DFT results

Janus monolayer of SnS-type Sn2SeTe with the SnSe half above and the SnTe half below, diagonally displaced polar state, full cell relaxation; r²SCAN+rVV10 (remark: not checked against measurements); energy relative to the polar form 20.23 meV per 4-atom cell
SiGeSeTe in SnS-type monolayer form, Si and Se up, Ge and Te down, nonpolar reference, fully relaxed; DFT-LDA (remark: not checked against measurements; the gap closes away from the polar form, so it's sensitive to the k-mesh; the gap closes, so it's sensitive to the k-mesh); energy relative to the polar form 76.31 meV per 4-atom cell
Janus monolayer of SnS-type Si2STe with the SiS half above and the SiTe half below, nonpolar reference, fully relaxed; GGA-PBEsol (remark: not checked against measurements; the gap closes away from the polar form, so it's sensitive to the k-mesh; the gap closes, so it's sensitive to the k-mesh); energy relative to the polar form 130.52 meV per 4-atom cell
monolayer SnGeSe2 in the SnS structure, Ge and Se on top, Sn and Se at the bottom, nonpolar reference, fully relaxed; r²SCAN+rVV10 (remark: not checked against measurements); energy relative to the polar form 128.11 meV per 4-atom cell
monolayer PbGeSe2 in the SnS structure, Ge and Se on top, Pb and Se at the bottom, diagonally displaced polar state, full cell relaxation; DFT-LDA (remark: not checked against measurements); energy relative to the polar form 11.52 meV per 4-atom cell
monolayer PbGeS2 in the SnS structure, Ge and S on top, Pb and S at the bottom, diagonally displaced polar state, full cell relaxation; GGA-PBEsol (remark: not checked against measurements); energy relative to the polar form 17.79 meV per 4-atom cell
monolayer SnGeS2 in the SnS structure, Ge and S on top, Sn and S at the bottom, in a form that is relaxed from a start with the two planes slid opposite ways, and the metals close together between the chalcogens, on the polar form's lattice; DFT-LDA (remark: not checked against measurements); energy relative to the polar form 256.87 meV per 4-atom cell
PbSnSeTe in SnS-type monolayer form, Sn and Se up, Pb and Te down, off-centring reoriented along the zigzag axis, fixed polar-form cell; DFT-LDA (remark: not checked against measurements); energy relative to the polar form 18.03 meV per 4-atom cell
SnGeSSe in SnS-type monolayer form, Ge and S up, Sn and Se down, off-centring reoriented along the zigzag axis, fixed polar-form cell; GGA-PBEsol (remark: not checked against measurements); energy relative to the polar form 145.02 meV per 4-atom cell
monolayer SiS in the SnS structure, with no polar displacement, on the polar form's lattice; GGA-PBEsol (remark: not checked against measurements; the gap closes away from the polar form, so it's sensitive to the k-mesh; the gap closes, so it's sensitive to the k-mesh); energy relative to the polar form 950.37 meV per 4-atom cell
Janus monolayer of SnS-type Si2SSe with the SiS half above and the SiSe half below, nonpolar reference, fully relaxed; r2SCAN meta-GGA (remark: not checked against measurements; the gap closes away from the polar form, so it's sensitive to the k-mesh; the gap closes, so it's sensitive to the k-mesh); energy relative to the polar form 450.63 meV per 4-atom cell
an SnS-type monolayer of GeSe, at +4% biaxial strain, in a form that is relaxed from a start with the two planes slid opposite ways, and the metals close together between the chalcogens, on the polar form's lattice; r2SCAN meta-GGA (remark: not checked against measurements); energy relative to the polar form -23.29 meV per 4-atom cell